Within r²SCAN+rVV10, orthorhombic Au2 Ba1 Sb1 Se4 (I222) is found to have a nearest-neighbour Au–Se distance of 2.45 Å, a nearest-neighbour Sb–Se distance of 2.66 Å and a nearest-neighbour Ba–Se distance of 3.40 Å.
Within r2SCAN, WMo3 (Cm) is found to have a Mo–Mo nearest-neighbor distance of 2.73 Å and a nearest-neighbour W–Mo distance of 2.73 Å.
Within r2SCAN, monoclinic Ce1 I3 O9 (P2₁/c) is found to have a nearest-neighbour I–O distance of 1.81 Å and a nearest-neighbour Ce–O distance of 2.42 Å.
orthorhombic Ga2 Mg1 Zn6 (Immm) was studied in r2SCAN, where its Zn–Zn nearest-neighbor distance equals 2.51 Å, its nearest-neighbour Zn–Ga distance equals 2.61 Å and its nearest-neighbour Mg–Zn distance equals 2.88 Å.
C11H16ClN3O6S2 (P-1) was studied in r²SCAN+rVV10, where its nearest-neighbour C–Cl distance equals 1.73 Å.
orthorhombic Cu1 Hf4 Ni3 (Pmm2) was studied in r2SCAN, where its nearest-neighbour Ni–Cu distance equals 2.58 Å, its Ni–Ni nearest-neighbor distance equals 2.62 Å, its nearest-neighbour Hf–Ni distance equals 2.65 Å and its nearest-neighbour Hf–Cu distance equals 2.67 Å.
monoclinic C₇H₆N₂S₂ (P2₁/c) was studied in r²SCAN+rVV10, where its nearest-neighbour H–N distance equals 1.02 Å, its nearest-neighbour C–H distance equals 1.08 Å, its nearest-neighbour C–N distance equals 1.36 Å, its C–C nearest-neighbor distance equals 1.39 Å and its nearest-neighbour C–S distance equals 1.66 Å.
Within r2SCAN, Ti6IrZn (Amm2) is found to have a nearest-neighbour Ti–Zn distance of 2.67 Å, a nearest-neighbour Ti–Ir distance of 2.68 Å and a Ti–Ti nearest-neighbor distance of 2.68 Å.
orthorhombic Au1 K2 Se4 Ta1 (Fddd) was studied in r²SCAN+rVV10, where its nearest-neighbour Ta–Se distance equals 2.42 Å, its nearest-neighbour Au–Se distance equals 2.62 Å and its nearest-neighbour K–Se distance equals 3.40 Å.
Within r²SCAN+rVV10, Rb2PoS3 (P21/c) is found to have a nearest-neighbour Po–S distance of 2.47 Å and a nearest-neighbour Rb–S distance of 3.29 Å.
Within r2SCAN, monoclinic Ba3 La2 N6 U1 (C2/m) is found to have a nearest-neighbour U–N distance of 2.22 Å, a nearest-neighbour La–N distance of 2.60 Å and a nearest-neighbour Ba–N distance of 2.77 Å.
orthorhombic Ba1 Ce1 N6 W2 (Amm2) was studied in r2SCAN, where its nearest-neighbour W–N distance equals 1.78 Å, its nearest-neighbour Ce–N distance equals 2.29 Å and its nearest-neighbour Ba–N distance equals 2.71 Å.
Within r2SCAN, monoclinic Hf1 Mn1 Na2 S4 (P2/m) is found to have a nearest-neighbour Hf–S distance of 2.54 Å, a nearest-neighbour Mn–S distance of 2.59 Å and a nearest-neighbour Na–S distance of 2.80 Å.
tetragonal Cs2 F6 Mn1 Rb1 (I4/m) was studied in r²SCAN+U, where its nearest-neighbour Mn–F distance equals 1.87 Å, its nearest-neighbour Rb–F distance equals 2.67 Å and its nearest-neighbour Cs–F distance equals 3.22 Å.
cubic Ir1 Rh1 Sc1 Zn1 (F4̄3m) was studied in r2SCAN, where its nearest-neighbour Rh–Zn distance equals 2.69 Å, its nearest-neighbour Sc–Ir distance equals 2.69 Å and its nearest-neighbour Sc–Rh distance equals 2.69 Å.
Within r²SCAN+rVV10, C19H18O2 (P21) is found to have a nearest-neighbour C–H distance of 1.08 Å, a nearest-neighbour C–O distance of 1.22 Å and a C–C nearest-neighbor distance of 1.33 Å.
monoclinic In1 Nb1 (P2₁/m) was studied in r2SCAN, where its nearest-neighbour Nb–In distance equals 2.83 Å.
RbCeRuH6 (F-43m) was studied in r2SCAN, where its nearest-neighbour Ru–H distance equals 1.72 Å, its nearest-neighbour Ce–H distance equals 2.71 Å and its nearest-neighbour Rb–H distance equals 2.71 Å.
orthorhombic Ba4 Rh1 (Cmmm) was studied in r²SCAN+rVV10, where its nearest-neighbour Ba–Rh distance equals 2.96 Å.
Within r2SCAN, trigonal Cr1 Fr2 H6 Na1 (P3̄m1) is found to have a nearest-neighbour Cr–H distance of 1.76 Å, a nearest-neighbour Na–H distance of 2.27 Å and a nearest-neighbour Fr–H distance of 3.23 Å.
hexagonal Co1 Ga3 Mg2 (P6₃/mmc) was studied in r2SCAN, where its nearest-neighbour Co–Ga distance equals 2.50 Å and its nearest-neighbour Mg–Ga distance equals 2.88 Å.
Within r2SCAN, A15 niobium-germanium (Pm3̄n) is found to have a Nb–Nb nearest-neighbor distance of 2.57 Å and a nearest-neighbour Nb–Ge distance of 2.88 Å.
orthorhombic Ag7 Al5 Y1 (Imm2) was studied in r2SCAN, where its nearest-neighbour Ag–Al distance equals 2.64 Å, its Al–Al nearest-neighbor distance equals 2.66 Å and its nearest-neighbour Y–Ag distance equals 3.07 Å.
Within r2SCAN, BaPd2GaSn (P4/nmm) is found to have a nearest-neighbour Pd–Ga distance of 2.59 Å, a nearest-neighbour Pd–Sn distance of 2.76 Å and a nearest-neighbour Ba–Pd distance of 3.40 Å.
CsLi2PuBr6 (R3) was studied in r²SCAN+rVV10, where its nearest-neighbour Li–Br distance equals 2.70 Å, its nearest-neighbour Pu–Br distance equals 2.88 Å and its nearest-neighbour Cs–Br distance equals 3.42 Å.
Within r2SCAN, orthorhombic Au1 Ga1 Ni1 (Cmcm) is found to have a nearest-neighbour Ni–Ga distance of 2.45 Å and a nearest-neighbour Ni–Au distance of 2.69 Å.
trigonal Ag1 Al7 Ga4 (P3̄m1) was studied in r2SCAN, where its nearest-neighbour Ag–Al distance equals 2.81 Å, its Al–Al nearest-neighbor distance equals 2.81 Å and its nearest-neighbour Ga–Al distance equals 2.82 Å.
monoclinic Al2 S1 Zr6 (P2₁/c) was studied in r2SCAN, where its nearest-neighbour Zr–S distance equals 2.52 Å and its nearest-neighbour Zr–Al distance equals 2.81 Å.
Within r2SCAN, tetragonal Al1 Nb14 W1 (P4/mmm) is found to have a nearest-neighbour Nb–W distance of 2.81 Å, a Nb–Nb nearest-neighbor distance of 2.82 Å and a nearest-neighbour Nb–Al distance of 2.87 Å.
Within r2SCAN, hexagonal lanthanum oxytelluride (La₂O₂Te) (P6₃/mmc) is found to have a nearest-neighbour La–O distance of 2.39 Å and a nearest-neighbour La–Te distance of 3.33 Å.
Within r2SCAN, tetragonal ordered CaIn₀.₅Ga₀.₅ (P4/mmm) is found to have a nearest-neighbour Ca–Ga distance of 3.25 Å and a nearest-neighbour Ca–In distance of 3.25 Å.
Within r2SCAN, rhombohedral Ca1 Ga1 Ni2 (R3̄m) is found to have a nearest-neighbour Ni–Ga distance of 2.41 Å, a nearest-neighbour Ca–Ni distance of 2.94 Å and a nearest-neighbour Ca–Ga distance of 3.01 Å.